Relaxed structures from a DFT study of Ni(CO)4 adsorbed on Si-terminated NiSi2(111) precovered with 5.2 CO per nm²

They can include metastable forms and reference structures, such as a clean host or a free molecule. Learned potentials proposed many of the starting structures, and made any amorphous part.

A slab (C10Ni37O10Si72), relaxed in rev-vdW-DF2 with the first 54 atoms held:
129
Lattice="11.5344 0 0 -5.7672 9.9891 0 0 0 30" pbc="T T F"
Si 0 2.22 6
Si 3.845 2.22 6
Si 7.69 2.22 6
Si -1.922 5.55 6
Si 1.922 5.55 6
Si 5.767 5.55 6
Si -3.845 8.879 6
Si 0 8.879 6
Si 3.845 8.879 6
Ni 1.922 1.11 6.785
Ni 5.767 1.11 6.785
Ni 9.612 1.11 6.785
Ni 0 4.44 6.785
Ni 3.845 4.44 6.785
Ni 7.69 4.44 6.785
Ni -1.922 7.769 6.785
Ni 1.922 7.769 6.785
Ni 5.767 7.769 6.785
Si 0 0 7.57
Si 3.845 0 7.57
Si 7.69 0 7.57
Si -1.922 3.33 7.57
Si 1.922 3.33 7.57
Si 5.767 3.33 7.57
Si -3.845 6.659 7.57
Si 0 6.659 7.57
Si 3.845 6.659 7.57
Si 1.922 1.11 9.139
Si 5.767 1.11 9.139
Si 9.612 1.11 9.139
Si 0 4.44 9.139
Si 3.845 4.44 9.139
Si 7.69 4.44 9.139
Si -1.922 7.769 9.139
Si 1.922 7.769 9.139
Si 5.767 7.769 9.139
Ni 0 0 9.924
Ni 3.845 0 9.924
Ni 7.69 0 9.924
Ni -1.922 3.33 9.924
Ni 1.922 3.33 9.924
Ni 5.767 3.33 9.924
Ni -3.845 6.659 9.924
Ni 0 6.659 9.924
Ni 3.845 6.659 9.924
Si 0 2.22 10.709
Si 3.845 2.22 10.709
Si 7.69 2.22 10.709
Si -1.922 5.55 10.709
Si 1.922 5.55 10.709
Si 5.767 5.55 10.709
Si -3.845 8.879 10.709
Si 0 8.879 10.709
Si 3.845 8.879 10.709
Si 3.876 0.007 12.293
Si -1.889 3.318 12.277
Si 1.965 3.326 12.286
Si 5.803 3.32 12.281
Si -3.83 6.638 12.287
Si 3.877 6.638 12.279
Si 0.028 6.653 12.278
Si -5.733 9.975 12.284
Si 1.948 9.974 12.276
Ni 7.728 2.205 13.046
Ni -1.899 5.542 13.04
Ni -3.816 8.86 13.043
Ni 0.024 8.873 13.05
Ni 3.877 8.862 13.033
Ni 0.036 2.207 13.063
Ni 3.89 2.24 13.105
Ni 1.957 5.548 13.056
Ni 5.781 5.524 13.107
Si 1.962 1.097 13.815
Si 9.651 1.089 13.811
Si 0.03 4.436 13.789
Si -1.889 7.752 13.838
Si 1.95 7.763 13.83
Si 5.794 7.759 13.824
Si 5.808 1.094 13.866
Si 7.732 4.427 13.859
Si 3.848 4.452 13.943
Si 0.058 2.217 15.444
Si 7.798 2.186 15.404
Si -1.836 5.529 15.414
Si 1.93 5.547 15.447
Si -3.787 8.838 15.416
Si 0.039 8.848 15.434
Si 3.885 8.844 15.402
Si 3.935 2.26 15.486
Si 5.813 5.474 15.487
Ni 2.004 1.076 16.098
Ni 9.696 1.053 16.107
Ni 0.04 4.425 16.078
Ni 5.815 7.737 16.121
Ni 1.949 7.773 16.139
Ni 5.84 1.099 16.181
Ni 7.768 4.415 16.183
Ni -1.872 7.746 16.157
Ni 3.843 4.465 16.406
Si -5.689 9.97 16.811
Si -1.85 3.283 16.926
Si 1.897 3.28 16.92
Si -3.758 6.623 16.864
Si 3.852 6.715 16.884
Si -1.852 9.969 16.863
Si 1.99 9.976 16.901
Si 5.958 3.245 16.994
Si 0.049 6.599 16.983
C 4.621 3.992 18.169
C 7.278 6.986 18.592
C -5.73 9.967 18.642
Ni 0.039 4.841 18.73
C 4.019 7.171 18.656
C -2.013 9.878 18.693
C 2.171 9.926 18.733
C 1.321 3.199 18.775
C -1.326 3.264 18.81
O 4.353 4.104 19.318
C -1.275 5.786 19.548
O 1.59 2.535 19.718
O 7.002 7.189 19.698
O 9.892 2.657 19.776
C 1.312 5.542 19.805
O 4.169 7.424 19.773
O -2.142 9.8 19.838
O 5.758 9.911 19.794
O 2.279 9.889 19.883
O -1.868 6.422 20.301
O 1.923 5.951 20.686

A slab (C10Ni37O10Si72), relaxed in rev-vdW-DF2 with the first 54 atoms held:
129
Lattice="11.5344 0 0 -5.7672 9.9891 0 0 0 30" pbc="T T F"
Si 0 2.22 6
Si 3.845 2.22 6
Si 7.69 2.22 6
Si -1.922 5.55 6
Si 1.922 5.55 6
Si 5.767 5.55 6
Si -3.845 8.879 6
Si 0 8.879 6
Si 3.845 8.879 6
Ni 1.922 1.11 6.785
Ni 5.767 1.11 6.785
Ni 9.612 1.11 6.785
Ni 0 4.44 6.785
Ni 3.845 4.44 6.785
Ni 7.69 4.44 6.785
Ni -1.922 7.769 6.785
Ni 1.922 7.769 6.785
Ni 5.767 7.769 6.785
Si 0 0 7.57
Si 3.845 0 7.57
Si 7.69 0 7.57
Si -1.922 3.33 7.57
Si 1.922 3.33 7.57
Si 5.767 3.33 7.57
Si -3.845 6.659 7.57
Si 0 6.659 7.57
Si 3.845 6.659 7.57
Si 1.922 1.11 9.139
Si 5.767 1.11 9.139
Si 9.612 1.11 9.139
Si 0 4.44 9.139
Si 3.845 4.44 9.139
Si 7.69 4.44 9.139
Si -1.922 7.769 9.139
Si 1.922 7.769 9.139
Si 5.767 7.769 9.139
Ni 0 0 9.924
Ni 3.845 0 9.924
Ni 7.69 0 9.924
Ni -1.922 3.33 9.924
Ni 1.922 3.33 9.924
Ni 5.767 3.33 9.924
Ni -3.845 6.659 9.924
Ni 0 6.659 9.924
Ni 3.845 6.659 9.924
Si 0 2.22 10.709
Si 3.845 2.22 10.709
Si 7.69 2.22 10.709
Si -1.922 5.55 10.709
Si 1.922 5.55 10.709
Si 5.767 5.55 10.709
Si -3.845 8.879 10.709
Si 0 8.879 10.709
Si 3.845 8.879 10.709
Si 0.04 0.002 12.283
Si -1.891 3.312 12.282
Si 1.945 3.335 12.293
Si 5.791 3.315 12.276
Si 0.03 6.646 12.286
Si -3.812 6.658 12.275
Si 3.864 6.653 12.277
Si -1.871 9.973 12.29
Si 1.962 9.963 12.281
Ni 3.872 2.212 13.037
Ni 7.709 2.2 13.039
Ni -1.901 5.536 13.042
Ni 5.796 5.541 13.026
Ni 0.03 2.219 13.075
Ni 1.944 5.567 13.104
Ni 0.059 8.849 13.113
Ni -3.8 8.877 13.052
Ni 3.89 8.865 13.058
Si 1.955 1.108 13.843
Si 5.788 1.101 13.838
Si 9.642 1.1 13.823
Si 3.874 4.433 13.814
Si 7.708 4.42 13.796
Si 5.816 7.756 13.813
Si 0.022 4.43 13.857
Si -1.897 7.754 13.859
Si 1.998 7.77 13.946
Si 3.877 2.224 15.419
Si 7.73 2.19 15.408
Si -1.927 5.495 15.4
Si 5.802 5.54 15.392
Si -3.81 8.909 15.433
Si 3.958 8.87 15.441
Si 0.048 2.195 15.479
Si 1.894 5.534 15.483
Si 0.072 8.804 15.492
Ni 5.798 1.08 16.136
Ni 9.655 1.093 16.129
Ni 7.684 4.406 16.089
Ni 3.877 4.451 16.099
Ni 5.865 7.744 16.121
Ni 1.981 1.126 16.165
Ni -0.012 4.415 16.176
Ni -1.884 7.739 16.175
Ni 2.04 7.769 16.383
Si 7.764 0.04 16.886
Si 1.958 3.33 16.943
Si 5.786 3.315 16.856
Si 9.611 3.294 16.893
Si -3.797 6.617 16.864
Si 3.98 6.619 16.876
Si -1.894 9.97 16.865
Si -0.087 6.557 16.984
Si -5.711 9.976 16.971
C 1.253 7.289 18.148
C 3.917 0.102 18.695
C 7.46 0.328 18.677
C 5.711 3.421 18.694
C 7.624 6.405 18.682
C 4.383 6.62 18.676
C 9.467 3.302 18.819
C 1.857 3.781 18.888
Ni -0.116 3.662 18.998
O 1.544 7.378 19.296
O 8.603 3.159 19.622
C 0.089 2.026 19.705
O 2.693 4.074 19.674
O 3.96 0.22 19.845
O 7.268 0.471 19.806
O 5.635 3.45 19.845
O 7.582 6.3 19.834
O 4.578 6.656 19.812
C -0.449 5.111 20.004
O 0.207 1.091 20.364
O -0.736 5.961 20.718

A slab (C10Ni37O10Si72), relaxed in rev-vdW-DF2 with the first 54 atoms held:
129
Lattice="11.5344 0 0 -5.7672 9.9891 0 0 0 30" pbc="T T F"
Si 0 2.22 6
Si 3.845 2.22 6
Si 7.69 2.22 6
Si -1.922 5.55 6
Si 1.922 5.55 6
Si 5.767 5.55 6
Si -3.845 8.879 6
Si 0 8.879 6
Si 3.845 8.879 6
Ni 1.922 1.11 6.785
Ni 5.767 1.11 6.785
Ni 9.612 1.11 6.785
Ni 0 4.44 6.785
Ni 3.845 4.44 6.785
Ni 7.69 4.44 6.785
Ni -1.922 7.769 6.785
Ni 1.922 7.769 6.785
Ni 5.767 7.769 6.785
Si 0 0 7.57
Si 3.845 0 7.57
Si 7.69 0 7.57
Si -1.922 3.33 7.57
Si 1.922 3.33 7.57
Si 5.767 3.33 7.57
Si -3.845 6.659 7.57
Si 0 6.659 7.57
Si 3.845 6.659 7.57
Si 1.922 1.11 9.139
Si 5.767 1.11 9.139
Si 9.612 1.11 9.139
Si 0 4.44 9.139
Si 3.845 4.44 9.139
Si 7.69 4.44 9.139
Si -1.922 7.769 9.139
Si 1.922 7.769 9.139
Si 5.767 7.769 9.139
Ni 0 0 9.924
Ni 3.845 0 9.924
Ni 7.69 0 9.924
Ni -1.922 3.33 9.924
Ni 1.922 3.33 9.924
Ni 5.767 3.33 9.924
Ni -3.845 6.659 9.924
Ni 0 6.659 9.924
Ni 3.845 6.659 9.924
Si 0 2.22 10.709
Si 3.845 2.22 10.709
Si 7.69 2.22 10.709
Si -1.922 5.55 10.709
Si 1.922 5.55 10.709
Si 5.767 5.55 10.709
Si -3.845 8.879 10.709
Si 0 8.879 10.709
Si 3.845 8.879 10.709
Si 7.734 0.001 12.278
Si -1.905 3.334 12.29
Si 1.944 3.306 12.273
Si 5.78 3.303 12.287
Si 0.023 6.647 12.272
Si -3.817 6.662 12.294
Si 3.883 6.656 12.274
Si -5.709 9.982 12.287
Si -1.881 9.96 12.277
Ni 0.024 2.217 13.037
Ni 1.956 5.537 13.021
Ni 5.792 5.531 13.034
Ni 0.055 8.858 13.045
Ni 3.897 8.878 13.048
Ni 3.839 2.178 13.077
Ni 7.712 2.218 13.066
Ni -1.904 5.566 13.087
Ni -3.782 8.877 13.152
Si 5.796 1.094 13.816
Si 9.641 1.111 13.83
Si 0.028 4.438 13.805
Si 3.865 4.413 13.794
Si 1.983 7.75 13.798
Si 5.801 7.751 13.845
Si 1.915 1.115 13.937
Si 7.716 4.428 13.851
Si -1.841 7.766 13.926
Si 3.873 2.14 15.444
Si 0.023 2.239 15.426
Si 1.972 5.528 15.379
Si 5.774 5.491 15.389
Si 0.154 8.844 15.408
Si 3.902 8.908 15.421
Si 7.733 2.194 15.466
Si -1.952 5.53 15.465
Si -3.719 8.837 15.514
Ni 5.826 1.075 16.121
Ni 9.656 1.131 16.144
Ni 3.855 4.386 16.081
Ni 0.029 4.467 16.087
Ni 2.06 7.727 16.102
Ni 5.841 7.739 16.149
Ni 7.68 4.409 16.172
Ni -1.781 7.751 16.35
Ni 1.907 1.111 16.385
Si 3.922 6.601 16.845
Si -1.889 3.333 16.94
Si 5.779 3.282 16.884
Si 1.928 3.39 16.898
Si 0.158 6.619 16.87
Si -1.732 9.967 16.942
Si 5.74 9.955 16.878
Si 7.632 6.553 16.969
Si 1.986 9.962 16.963
C -2.58 7.314 18.142
C 2.722 0.638 18.16
C 1.913 3.743 18.715
C 3.822 6.473 18.67
C 0.569 6.693 18.666
C 5.387 9.765 18.678
C 5.633 3.225 18.815
C -1.989 3.792 18.887
Ni 7.573 3.631 19.004
O 2.431 0.706 19.305
O -2.311 7.49 19.281
O 4.766 3.034 19.601
C 7.808 1.998 19.712
O -1.153 4.115 19.661
O 3.786 6.434 19.826
O 0.748 6.793 19.802
O 5.149 9.656 19.801
O 1.889 3.875 19.859
C 7.231 5.094 19.987
O 7.946 1.061 20.362
O 6.959 5.964 20.683

A slab (C10Ni37O10Si72), relaxed in rev-vdW-DF2 with the first 54 atoms held:
129
Lattice="11.5344 0 0 -5.7672 9.9891 0 0 0 30" pbc="T T F"
Si 0 2.22 6
Si 3.845 2.22 6
Si 7.69 2.22 6
Si -1.922 5.55 6
Si 1.922 5.55 6
Si 5.767 5.55 6
Si -3.845 8.879 6
Si 0 8.879 6
Si 3.845 8.879 6
Ni 1.922 1.11 6.785
Ni 5.767 1.11 6.785
Ni 9.612 1.11 6.785
Ni 0 4.44 6.785
Ni 3.845 4.44 6.785
Ni 7.69 4.44 6.785
Ni -1.922 7.769 6.785
Ni 1.922 7.769 6.785
Ni 5.767 7.769 6.785
Si 0 0 7.57
Si 3.845 0 7.57
Si 7.69 0 7.57
Si -1.922 3.33 7.57
Si 1.922 3.33 7.57
Si 5.767 3.33 7.57
Si -3.845 6.659 7.57
Si 0 6.659 7.57
Si 3.845 6.659 7.57
Si 1.922 1.11 9.139
Si 5.767 1.11 9.139
Si 9.612 1.11 9.139
Si 0 4.44 9.139
Si 3.845 4.44 9.139
Si 7.69 4.44 9.139
Si -1.922 7.769 9.139
Si 1.922 7.769 9.139
Si 5.767 7.769 9.139
Ni 0 0 9.924
Ni 3.845 0 9.924
Ni 7.69 0 9.924
Ni -1.922 3.33 9.924
Ni 1.922 3.33 9.924
Ni 5.767 3.33 9.924
Ni -3.845 6.659 9.924
Ni 0 6.659 9.924
Ni 3.845 6.659 9.924
Si 0 2.22 10.709
Si 3.845 2.22 10.709
Si 7.69 2.22 10.709
Si -1.922 5.55 10.709
Si 1.922 5.55 10.709
Si 5.767 5.55 10.709
Si -3.845 8.879 10.709
Si 0 8.879 10.709
Si 3.845 8.879 10.709
Si 0.041 0.001 12.283
Si -1.89 3.312 12.282
Si 1.946 3.335 12.293
Si 5.791 3.315 12.276
Si 0.03 6.646 12.287
Si -3.812 6.658 12.275
Si 3.864 6.653 12.277
Si -1.871 9.973 12.29
Si 1.962 9.963 12.281
Ni 3.873 2.211 13.037
Ni 7.71 2.2 13.039
Ni -1.9 5.535 13.042
Ni 5.796 5.54 13.026
Ni 0.031 2.218 13.075
Ni 1.945 5.566 13.105
Ni 0.059 8.849 13.113
Ni -3.8 8.877 13.052
Ni 3.891 8.865 13.058
Si 1.956 1.107 13.844
Si 5.789 1.101 13.838
Si 9.643 1.1 13.823
Si 3.874 4.433 13.815
Si 7.709 4.42 13.796
Si 5.817 7.756 13.814
Si 0.023 4.429 13.858
Si -1.896 7.753 13.858
Si 1.998 7.77 13.946
Si 3.879 2.224 15.419
Si 7.732 2.191 15.408
Si -1.925 5.493 15.399
Si 5.803 5.539 15.392
Si -3.809 8.906 15.433
Si 3.959 8.87 15.441
Si 0.051 2.194 15.48
Si 1.896 5.533 15.483
Si 0.071 8.804 15.492
Ni 5.8 1.08 16.137
Ni 9.657 1.093 16.129
Ni 7.685 4.406 16.089
Ni 3.877 4.451 16.099
Ni 5.865 7.743 16.121
Ni 1.984 1.124 16.167
Ni -0.01 4.413 16.177
Ni -1.882 7.736 16.174
Ni 2.041 7.769 16.383
Si 7.766 0.041 16.885
Si 1.96 3.328 16.944
Si 5.787 3.315 16.857
Si 9.612 3.294 16.893
Si -3.797 6.616 16.863
Si 3.98 6.618 16.876
Si -1.892 9.968 16.865
Si -0.086 6.556 16.984
Si -5.709 9.975 16.972
C 1.253 7.29 18.147
C 3.945 0.071 18.696
C 7.48 0.329 18.68
C 5.715 3.434 18.695
C 7.628 6.416 18.683
C 4.383 6.617 18.676
C 9.467 3.31 18.819
C 1.86 3.775 18.89
Ni -0.114 3.664 18.997
O 1.544 7.381 19.295
O 8.605 3.174 19.624
C 0.081 2.026 19.704
O 2.697 4.061 19.678
O 4.006 0.168 19.847
O 7.3 0.474 19.81
O 5.641 3.47 19.845
O 7.588 6.318 19.835
O 4.578 6.652 19.812
C -0.441 5.111 20.006
O 0.19 1.09 20.362
O -0.726 5.959 20.723

A slab (C10Ni37O10Si72), relaxed in rev-vdW-DF2 with the first 54 atoms held:
129
Lattice="11.5344 0 0 -5.7672 9.9891 0 0 0 30" pbc="T T F"
Si 0 2.22 6
Si 3.845 2.22 6
Si 7.69 2.22 6
Si -1.922 5.55 6
Si 1.922 5.55 6
Si 5.767 5.55 6
Si -3.845 8.879 6
Si 0 8.879 6
Si 3.845 8.879 6
Ni 1.922 1.11 6.785
Ni 5.767 1.11 6.785
Ni 9.612 1.11 6.785
Ni 0 4.44 6.785
Ni 3.845 4.44 6.785
Ni 7.69 4.44 6.785
Ni -1.922 7.769 6.785
Ni 1.922 7.769 6.785
Ni 5.767 7.769 6.785
Si 0 0 7.57
Si 3.845 0 7.57
Si 7.69 0 7.57
Si -1.922 3.33 7.57
Si 1.922 3.33 7.57
Si 5.767 3.33 7.57
Si -3.845 6.659 7.57
Si 0 6.659 7.57
Si 3.845 6.659 7.57
Si 1.922 1.11 9.139
Si 5.767 1.11 9.139
Si 9.612 1.11 9.139
Si 0 4.44 9.139
Si 3.845 4.44 9.139
Si 7.69 4.44 9.139
Si -1.922 7.769 9.139
Si 1.922 7.769 9.139
Si 5.767 7.769 9.139
Ni 0 0 9.924
Ni 3.845 0 9.924
Ni 7.69 0 9.924
Ni -1.922 3.33 9.924
Ni 1.922 3.33 9.924
Ni 5.767 3.33 9.924
Ni -3.845 6.659 9.924
Ni 0 6.659 9.924
Ni 3.845 6.659 9.924
Si 0 2.22 10.709
Si 3.845 2.22 10.709
Si 7.69 2.22 10.709
Si -1.922 5.55 10.709
Si 1.922 5.55 10.709
Si 5.767 5.55 10.709
Si -3.845 8.879 10.709
Si 0 8.879 10.709
Si 3.845 8.879 10.709
Si -1.897 3.321 12.269
Si 1.948 3.292 12.281
Si 5.776 3.303 12.284
Si 0.033 6.633 12.265
Si 3.862 6.633 12.273
Si -3.826 6.658 12.285
Si -5.742 9.971 12.283
Si -1.87 9.951 12.285
Si 1.958 9.98 12.271
Ni 7.713 2.221 13.044
Ni -1.898 5.544 13.039
Ni 0.015 2.192 13.057
Ni 3.861 2.166 13.094
Ni 1.945 5.521 13.052
Ni 5.779 5.525 13.054
Ni 0.074 8.834 13.083
Ni 3.863 8.85 13.064
Ni -3.812 8.893 13.084
Si 5.817 1.076 13.841
Si 9.623 1.093 13.825
Si 0.016 4.42 13.806
Si 3.86 4.404 13.833
Si 7.727 4.439 13.825
Si -1.88 7.749 13.828
Si 5.798 7.745 13.823
Si 1.923 1.111 13.938
Si 1.983 7.708 13.896
Si 0.003 2.225 15.446
Si 7.729 2.297 15.411
Si -1.845 5.524 15.415
Si 1.939 5.516 15.437
Si 5.796 5.473 15.42
Si 0.182 8.78 15.447
Si 3.867 8.878 15.426
Si 3.941 2.113 15.464
Si -3.746 8.884 15.451
Ni 5.867 1.048 16.146
Ni 9.629 1.102 16.129
Ni 3.88 4.34 16.126
Ni 0.029 4.417 16.107
Ni 7.736 4.48 16.139
Ni -1.829 7.764 16.127
Ni 5.83 7.752 16.104
Ni 2.07 7.674 16.348
Ni 1.913 1.091 16.376
Si 3.984 6.536 16.85
Si -3.764 6.658 16.832
Si 7.757 0.091 16.945
Si 1.95 3.345 16.865
Si -1.725 9.9 16.926
Si 5.733 9.955 16.856
Si -1.899 3.325 16.966
Si 5.848 3.294 16.995
Si 0.016 6.586 17.007
C 2.736 0.625 18.13
C 2.077 8.591 18.133
C 1.487 3.633 18.627
C 4.327 6.381 18.655
C -3.848 6.886 18.652
C 5.461 9.721 18.661
O 2.5 0.766 19.286
O 2.137 8.279 19.277
O 1.208 3.742 19.74
O 4.531 6.334 19.79
O -3.926 7.028 19.797
O 5.35 9.536 19.795
O 8.676 1.532 20.1
O -0.978 8.539 20.174
O 4.212 3.329 20.377
C 7.618 1.344 20.505
C -0.518 9.519 20.555
C 4.888 2.454 20.687
Ni 5.957 1.08 21.17
C 6.064 0.993 22.977
O 6.136 0.936 24.119
